Calculated properties

compound & case & method & remark & computed mean energy of the third-lowest majority-spin Mo d level in the gap (above the valence band edge) [eV] & computed bottom of the third-lowest majority-spin Mo d level in the gap (above the valence band edge) [eV] & computed top of the third-lowest majority-spin Mo d level in the gap (above the valence band edge) [eV] & filling of the third-lowest majority-spin Mo d level in the gap [%] & share on Mo of the third-lowest majority-spin Mo d level in the gap [%] \\
\hline
rutile GeO$_{2}$ (P42/mnm) with a 6.25% Mo fraction on the Ge sublattice (2.2×10²¹ cm⁻³) & neutral dopants arranged periodically, fixed undoped r2SCAN cell, without spin-orbit interaction & LAK on r2SCAN geometries & not checked against measurements & 2.87 & 2.83 & 2.90 & 0.0 & 77 \\